First-principles data

crystal & functional & remark & theoretical Tauc gap [eV] & refractive index at 633 nm \\
\hline
amorphous Si oxynitride with 62% N & r²SCAN with HSE06's shift & a learned potential made the glass & 5.15 & 1.862 \\